First-principles data

HfClF3 in P21/m, no. 11; rev-vdW-DF2; volume 17 Å³ per atom
PtSrH4 in P4/mmm, no. 123; r2SCAN; volume 13 Å³ per atom
ZnPtSc in Pnma, no. 62; r²SCAN+rVV10; volume 17 Å³ per atom
GaCoLa2O6 in R-3, no. 148; PBEsol; volume 11 Å³ per atom
Ru2RaB2 in I4/mmm, no. 139; r2SCAN; volume 19 Å³ per atom
Be2Pd3 in I4/mmm, no. 139; r2SCAN; volume 12 Å³ per atom
BiInBa in P-3m1, no. 164; r²SCAN+rVV10; volume 37 Å³ per atom
Cu3TaSr2P4 in P-3m1, no. 164; r²SCAN+rVV10; volume 20 Å³ per atom